Simulation summary

CuS2Zn (#115) by r2SCAN meta-GGA (remark: doubtful: the cell and its end members may not have kept one structure) -> formation energy referenced to the F-43m phases of ZnS and CuS 53.35 meV per atom